DFT results

| Compound | Symmetry | Functional | Remark | Conduction-band effective mass [m0] |
|---|---|---|---|---|
| Au2GeSSe2 | Cmc21 | PBEsol | - | 0.39 |
| ScCu2YO4 | P-3m1 | r²SCAN+D3(BJ)-ATM | - | 0.92 |
| Pb3Zn2Se5 | R3m | r²SCAN+rVV10 | - | 0.20 |
| Hg2Zn3S3Se2 | R3m | r²SCAN+D3(BJ) | - | 0.08 |
| TiSi2C3 | P3m1 | r2SCAN | doubtful | 0.79 |
| Ag3In2I5 | C2/m | r2SCAN | - | 0.45 |
| Al3PAs2 | I-4m2 | PBEsol+D3 | doubtful | 0.31 |
| GaAlSe3 | Cmc21 | r²SCAN+D3(BJ) | - | 0.39 |
| Pb4ZnS5 | R-3m | r2SCAN | - | 0.28 |
| Zn2Ge2PAs3 | C2 | PBEsol+D3(BJ) | - | 0.05 |
| Bi4Se3O4 | Amm2 | r²SCAN+D3(BJ) | - | 0.44 |
| Sr2ZnAsSb | P21/m | PBEsol | doubtful: the gap is so narrow that the bands may be inverted | 0.50 |
| SbGaTe3 | P21/m | r²SCAN+rVV10 | - | 0.12 |
| K2ScSbTe4 | P2/m | PBEsol | - | 0.20 |
| RbAlPH | P63mc | rev-vdW-DF2 | - | 0.44 |
| CsLiSnBr2Cl4 | C2 | r²SCAN+D3(BJ) | - | 1.14 |
| K5AuO2Se | P4/mmm | r2SCAN | - | 0.91 |
| Rb2ScGaBr6 | R-3 | HSE06 | doubtful | 0.88 |
| KRbAsOF5 | Imm2 | MS-PBEl | - | 0.99 |
| FrOsF6 | R-3 | r²SCAN+rVV10 | doubtful | 5.65 |
| Ba2La2O5 | C2/m | HSE06 | - | 0.76 |
| Mg2SiGeSe6 | R3 | r2SCAN | - | 0.36 |
| Sr3CaN2Br2 | R-3m | PBEsol | - | 0.44 |
| In4NPAs2 | I-4 | HSE06 | doubtful: the gap is so narrow that the bands may be inverted | 0.03 |